First-principles data

r²SCAN gives Bi incorporated on the Sn sublattice (Bi_Sn) (site 3 of 3) in Ru5Sn7 (space group No. 107) (dopant: Bi, 14.3%) a lattice constant a of 8.624 Å, a lattice constant c of 6.419 Å, a mean distance from the doped site to its 5 nearest neighbours of 2.761 Å and a change in volume per atom of 1.652 %.
GGA-PBEsol predicts that a thin (100)-oriented layer of Au4GaHf (approximately 7 Å in thickness, {110}-oriented in the parent tetragonal frame, silver in place of the outermost gold) has a density of states within about 0.2 eV of the Fermi level of 0.528 states/eV per atom.
HSE06 gives Sc incorporated on the Mg sublattice (Sc_Mg) (4-fold site) in magnesium orthosilicate (Mg2SiO4) (space group No. 36) (1/12 substitution) a calculated widest gap near the Fermi level of 5.663 eV, a calculated gap between filled and empty levels of 0.785 eV, a net spin moment of the cell of 1 μB and a largest spin moment on one atom of 0.608 μB. As measured, undoped Mg2SiO4 (forsterite, olivine, Pnma) has a band gap of 8.8 eV (approximate).
HSE06 predicts that a thin (001)-oriented layer of Nb2Ta8Zr (thickness ≈ 7 Å, indices referred to the ordered cell, V substituted for the outermost Ta) has a density of states within about 0.2 eV of the Fermi level of 0.786 states/eV per atom.
vdW-DF3-opt2 predicts that a neutral Au-on-Hf antisite in HfZrAu2 (space group P4mm) (32-atom cell, from the pure elements) (remark: doubtful: it includes the strain energy of another functional's geometry) has a formation energy of 1.35 eV.
EV93 gives manganese aluminum (MnAl) (space group No. 123) a density of states within about 0.4 eV of the Fermi level of 0.554 states/eV per atom, a spin polarisation near the Fermi level of -42.74 % and a largest spin moment on one atom of 2.391 μB. In experiments on MnAl (τ, P4/mmm), the ordered moment is 1.94 μB (for Mn).
r²SCAN gives a neutral Sb vacancy in NpSbSe (space group P4/nmm) (24-atom cell) a density of states within about 0.4 eV of the Fermi level of 0.521 states/eV per atom, a spin polarisation near the Fermi level of 70.92 %, a net spin moment of the cell of 30.7 μB and a largest spin moment on one atom of 3.827 μB.
r²SCAN predicts that Mn incorporated on the Rh sublattice (Mn_Rh) in Al3RhRu2 (space group No. 123) (1/4 substitution) has a lattice constant a of 2.997 Å, a lattice constant c of 8.917 Å, a mean distance from the doped site to its 8 nearest neighbours of 2.688 Å and a change in volume per atom of 0.908 %.
LDA gives the (010) Ag2Cu3In surface (space group No. 8) (7.6 Å thick film) (remark: doubtful) a density of states within about 0.2 eV of the Fermi level of 0.378 states/eV per atom.
r²SCAN gives TiWMoAl (space group F-43m) a density of states within about 0.4 eV of the Fermi level of 0.860 states/eV per atom.
PET-OMat-S (machine-learned potential) gives Au incorporated on the Co sublattice (Au_Co) (site 2 of 3) in Co3Ge4RuSr2 (space group No. 21) (1/9 substitution) a substitution energy of 0.24 eV.
HSE06 gives a neutral Al vacancy (V_Al) in Al4HfTa (space group No. 216) (simulation box of 24 atoms) a density of states within about 0.4 eV of the Fermi level of 0.229 states/eV per atom.
HISS gives the (110) GeRhY surface (space group No. 62) (5.4 Å thick film) (remark: doubtful) a work function of 3.43 eV.
r²SCAN predicts that AgAuCl6Cs2 (space group No. 139) has a lattice constant a of 7.282 Å, a lattice constant c of 11.16 Å, a density of 4.396 g/cm³, a mean distance to the nearest neighbour of 2.622 Å and a mean distance from Cl to its nearest neighbour of 2.359 Å. Measurements on it find a = 7.39, c = 11.03 Å (K7_6).
HSE06 predicts that a neutral Sb vacancy (V_Sb) (site 3 of 4) in Al7As3Sb4 (space group No. 160) (simulation box of 42 atoms) has a calculated gap between filled and empty levels of 0.000 eV.
PET-MAD-S 1.6 (machine-learned potential) predicts that a neutral Ga vacancy (V_Ga) in CuGa2Mg6 (space group No. 189) (27-atom simulation cell, with respect to the elemental phases) has a formation energy of 1.07 eV.
GGA-PBEsol gives Zn incorporated on the Ge sublattice (Zn_Ge) in L12 Fe3Ge (1/8 substitution) a substitution energy of 0.34 eV.
r²SCAN predicts that PbSn2Ti3Zr3 (space group No. 189) has a volume of 21.1 Å³ per atom.
r²SCAN+D3(BJ) predicts that a sheet of Mo2SSe2Te (space group C2/m) (2 layers) has a cleavage energy of 0.46 J/m².
PBEsol+DMFT gives Al3Nb2Rh (space group No. 194) a largest lasting moment of a d shell in the paramagnet of 0.147 μB, a largest instantaneous moment of a d shell of 1.750 μB and a mass enhancement of the quasiparticles of 1.101.
rev-vdW-DF2 predicts that the (100) BiGePt2 surface (space group No. 57) (7.8 Å thick film) has a work function of 4.33 eV.
GGA-PBEsol gives the (110) FePdRhZn surface (space group No. 216) (8.4 Å thick film) a work function of 4.83 eV.
GGA-PBEsol predicts that Al substituting for Zn in MnZnGa2 (space group P4/mmm) (1 in 8) has a density of states within about 0.4 eV of the Fermi level of 0.354 states/eV per atom, a net spin moment of the cell of 0.001 μB and a largest spin moment on one atom of 2.963 μB.
HSE06 gives Hf substituting for Sb in SnSb2Te4 (space group R-3m) (1 in 8) (remark: doubtful: it includes the strain energy of another functional's geometry) a substitution energy of -1.57 eV.